AlN(0001), with NH2 on three in four of the top Al atoms and NH3 on the rest, reaction N-H* + MoO2Br2 → N-MoOBr2(OH)*, 1.00 nm² cell
functional: HSE06-D3(BJ)//r²SCAN+rVV10
remark: r2SCAN+rVV10 missed its lab check on barriers; a lower path may exist; a proton moves first, over the path's highest saddle; the polar slab has an unscreened field
transition-state energy of a proton's move on adsorption (relative to the separated reactants): -0.28 eV

amorphous Ta2O5 with 4.7 OH per nm², reaction O-H* + MoO2Cl2 → O-MoOCl2(OH)*, 1.27 nm² cell
functional: rev-vdW-DF2//r²SCAN+rVV10
remark: r2SCAN+rVV10 missed its lab check on barriers; a lower path may exist; a proton moves first, over the path's highest saddle; one patch of a glass that a learned potential made; the slab has a lower form
transition-state energy of a proton's move on adsorption (relative to the separated reactants): -0.90 eV